Calculated properties

| compound | space group | system | theory | remark | result |
|---|---|---|---|---|---|
| Mo2N5TiZr2 | R3m, no. 160 | - | r2SCAN | - | formation energy -1.26 eV per atom |
| CdSc2SnO6 | R3 | +1% uniaxial strain along [0001], other dimensions held | AM05 | - | computed E_gap 2.61 eV |
| AgAu2Cu2Pd3 | R3m, no. 160 | in the unit cell of Ni3AgCu2Au2 | r2SCAN | - | density of states within about 0.2 eV of the Fermi energy 0.316 states/eV per atom |
| Sr2IrCoSi2 | P-4m2 | - | SevenNet-0 (machine-learned potential) | doubtful: it relaxed to a cell whose proportions differ from the given one's by over 8% | bulk modulus B0 41 GPa |
| NbMoIr2Co4 | Amm2 | - | r2SCAN | - | formation energy -0.17 eV per atom |
| W5Co2Ni5 | C2/m | - | PET-OMat-S (machine-learned potential) | - | atomic volume 12.9 A^3/atom |
| Au3Mg4 | I4/mmm, no. 139 | - | PBEsol | - | formation energy -0.45 eV per atom |
| CSe2 | Cmce, no. 64 | at 3 GPa | HLE17 | - | computed minimum vertical band gap 1.876 eV |